| Crystal | Symmetry | Functional | Formation energy [eV/atom] | measured |
|---|---|---|---|---|
| In4WO5 | P21 | r²SCAN | -1.49 | - |
| Ca3ZrGe3TeO14 | R-3m, #166 | r²SCAN | -2.48 | - |
| sodium niobium oxide | Fd-3m, #227 | r²SCAN | -2.62 | NaNbO3 (orthorhombic, Pbcm): formation enthalpy = -1287 kJ/mol, or -2.668 eV/atom (298 K) |
| SnMo3SiN5 | P-31m, #162 | r2SCAN+rVV10 | -0.62 | - |
| MgGe2As2 | I41/amd | r2SCAN+rVV10 | -0.22 | - |
| Au6AlSi | Pmn21, #31 | r²SCAN | -0.09 | - |
| V3Ni2Si | Fd-3m, #227 | r²SCAN | -0.35 | - |
| Mo2Si2O7 | P21/c, #14 | r2SCAN+U | -2.56 | - |
| SrCoSb2S5 | P21/c | r²SCAN | -0.81 | - |
| ScFePt2 | I4/mmm, #139 | r²SCAN | -0.81 | - |
| Zn6Fe23O40 | Cm, #8 | r2SCAN+U | -1.67 | - |
| NiCuSi2 | Cmcm | r²SCAN | -0.22 | - |